First-principles data

surface reaction CH3CH(CH3)NCCH_ads → CH3C(CH3)NCCH_ads + H_ads on CoSi(100), Co/Si termination by rev-vdW-DF2 (remark: not checked against measurements) => energy of reaction with all species adsorbed separately 0.66 eV
elementary step CH3CH2CHCH2* + * → CH3CHCHCH2* + H* on Ir(111) by optB88-vdW//rev-vdW-DF2 (remark: not checked against measurements) => energy of reaction with all species adsorbed separately -0.42 eV